| crystal | space group | method | remark | mixing enthalpy (reference states: Mn and Co, both in space group Fm-3m) [meV/atom] |
|---|---|---|---|---|
| cubic Co₃Mn | Pm-3m | SCAN | doubtful: it includes the strain energy of another functional's geometry | 19.09 |
| tetragonal CoMn | P4/mmm | SCAN | doubtful: it includes the strain energy of another functional's geometry | 90.84 |